Calculated properties

formula & symmetry & theory & N(E) within ~0.2 eV of EF [states/eV per atom] & near-EF spin polarization [%] & largest single-site spin moment (m_max) [Bohr magnetons] \\
\hline
trigonal In3Co4Y2 & P-3m1 & AM05 & 0.490 & 28.61 & 1.129 \\
orthorhombic Sn3Fe3Co2 & Pmmm & DFT (PBEsol) & 0.740 & -12.78 & 2.721 \\